Simulation summary

With r2SCAN, we obtain for a V_N center in β-silicon nitride (net charge -1, at the N lattice position having 3 Si atoms 1.73 to 1.74 Å away) (remark: such values missed their lab check) a N 1s E_B(defective) − E_B(pristine) in the initial-state picture for an atom 2.6 Å from the defect centre of -0.48 eV, a N 1s BE(defective) − BE(pristine), initial state only, 2-atom mean for the lower-valued of 2 kinds of site at 2.7 Å from the defect centre of -0.80 eV, an initial-state N 1s core-level binding energy shift relative to the pristine crystal, averaged over 2 atoms at 2.7 Å from the defect center (higher value of 2 inequivalent site types at that distance) of -0.40 eV, an initial-state N 1s core-level binding-energy shift relative to the perfect crystal, averaged over 2 atoms 2.8 Å from the defect center of -0.41 eV, an initial-state N 1s core-level binding-energy shift relative to the perfect crystal, averaged over 2 atoms 3.1 Å from the defect center of -1.02 eV and an initial-state N 1s core-level binding-energy shift relative to the perfect crystal, averaged over 2 atoms 3.2 Å from the defect center of -0.45 eV.